Calculated properties

[PBE] rhombohedral perovskite potassium metaniobate, W replacing Nb, 14.3% W doping (remark: doubtful): average distance from the impurity site to the 3 nearest atoms = 1.937 Å
[PBE] TiSi (titanium monosilicide), film, in (100) orientation,, ~10 Å thick, outermost Si replaced by Al: density of electronic states g(E) within roughly 0.2 eV on either side of the Fermi level = 0.687 states/eV per atom
[LDA] CuBiSCl2 (Cmcm), neutral Bi-on-S antisite, 30-atom cell, from the pure elements: defect formation energy = 2.13 eV
[PBEsol] rock-salt zirconium(III) nitride (Fm3̄m), neutral Zr monovacancy, N-rich limit, 32-atom supercell (remark: doubtful): defect formation energy = -0.23 eV
[PW91] Co₄HfZrSi₄ (P4/mmm), Al replacing Co, 12.5% Al doping: density of electronic states g(E) within roughly 0.4 eV on either side of the Fermi level = 0.548 states/eV per atom
[r2SCAN] Li₂NbAsO₆ (R3), W replacing Nb, 1/4 substitution: calculated max. energy gap near EF = 2.691 eV, calculated HOMO-LUMO gap = 0.211 eV
[LDA] TiMoS₂Te₂ (P6̄m2), Br replacing S, 1/8 substitution (remark: doubtful: it includes the strain energy of another functional's geometry): substitutional energy = 1.15 eV
[PBE+D3(BJ)] (112̄0)-oriented GeSi₅C₂ surface (R3m), 4.9 Å thick film (remark: doubtful: it includes the strain energy of another functional's geometry): surface energy γ = 1.27 J m⁻²
[PBE] Pt (Fm-3m), neutral H interstitial, 27-atom cell, from the pure elements (remark: doubtful: it includes the strain energy of another functional's geometry): defect formation energy = 0.89 eV
[PET-OMAD-S (machine-learned potential)] (112̄0)-oriented SrAl₂Si₂ surface (P3̄m1), 6.3 Å thick film: surface energy γ = 0.90 J m⁻²
[PBE0] Si₂SnGe (P31m) (remark: doubtful: it includes the strain energy of another functional's geometry): mixing energy relative to SiGe and SiSn in the P6̄m2 structure = 13.51 meV per atom
[PBEsol] In₃GaO₆ (R3), Mo replacing In (site 2 of 3), 1/12 substitution (remark: doubtful: the moment doesn't fit the electron count, so bands are partly filled on this k-mesh): total spin magnetic moment of the cell = 2.483 Bohr magnetons, max. atomic spin moment ms = 1.947 Bohr magnetons